r²SCAN+rVV10 with HSE06 band edges gives R-3m CaCN2(11-20) on F-43m InP(110) a ΔE$_{v}$ (film relative to the substrate) of -1.15 eV and a ΔE$_{c}$ (film relative to the substrate) of 2.32 eV. r²SCAN+rVV10 with HSE06 band edges predicts that MgS(100) on top of ThOS(001) has a ΔE$_{v}$ (film relative to the substrate) of 0.859 eV and a ΔE$_{c}$ (film relative to the substrate) of 2.85 eV. r²SCAN+rVV10 with HSE06 band edges gives RbHoS$_{2}$(10$\bar{1}$4) on top of SnS$_{2}$(0001) (remark: 4f levels left out) a ΔE$_{v}$ (film relative to the substrate) of 1.74 eV and a ΔE$_{c}$ (film relative to the substrate) of 2.61 eV. r²SCAN+rVV10 with HSE06 band edges predicts that YCuS$_{2}$(100) on top of HfSe$_{2}$(0001) has a ΔE$_{v}$ (film relative to the substrate) of -0.181 eV and a ΔE$_{c}$ (film relative to the substrate) of 1.47 eV.